Simulation summary

[r2SCAN+U] manganese orthovanadate (space group I-4, tetragonal): average Bader volume per Mn atom = 9.9 Å³, average Bader volume per V atom = 7.4 Å³, average Bader volume per O atom = 14.3 Å³